Computed values

According to PBE+D3, SrGe2Si2 (P-3m1) (remark: doubtful: it includes the strain energy of another functional's geometry) has a ΔE_f of -0.16 eV/atom.
According to DFT-PBEsol, Pb5SSe2Te2 (R3m) has a ΔE_f of -0.46 eV/atom.
According to DFT-PBE, Ba2ZrTe4 (I4/mmm) has a ΔE_f of -1.31 eV/atom.
According to optB88-vdW, AgAl5S8 (F-43m) (remark: doubtful: it includes the strain energy of another functional's geometry) has a ΔE_f of -1.19 eV/atom.